{"compound": "C4H5AgN4S2", "space_group": "P-1", "system": "electrons", "method": "HSE06+SOC", "Seebeck coefficient at 300 K (doping 1e+18 per cm³) [μV/K]": -670, "Seebeck coefficient at 300 K (doping 1e+19 per cm³) [μV/K]": -472, "Seebeck coefficient at 300 K (doping 1e+20 per cm³) [μV/K]": -274, "Seebeck coefficient at 300 K (doping 1e+21 per cm³) [μV/K]": -84}
{"compound": "monoclinic SrPt4P6", "space_group": "No. 15", "system": "electrons as charge carriers", "method": "r²SCAN+SOC", "remark": "The undoped crystal's own electrons and holes change the coefficient by 10 μV/K or more up to 10¹⁸ per cm³ at 600 K and up to 10¹⁹ at 900 K, and the second set's often at heavier doping and lower temperature too. Those values hang on the gap, and on giving electrons and holes the same relaxation time. r2SCAN usually makes a gap too narrow. HSE06 gives these bands a gap of 0.84 eV", "Seebeck coefficient at 300 K (doping 1e+18 per cm³) [μV/K]": -425, "Seebeck coefficient at 300 K (doping 1e+19 per cm³) [μV/K]": -233, "Seebeck coefficient at 300 K (doping 1e+20 per cm³) [μV/K]": -81, "Seebeck coefficient at 300 K (doping 1e+21 per cm³) [μV/K]": -29}